Computed values

diamond cubic Si in #227, interstitial Y (Y_i), lowest-energy configuration for each charge state by DFT (r2SCAN) → isotropic elastic dipole in charge state +3 with the Fermi level at the VBM (positive for lattice expansion) 17.2 eV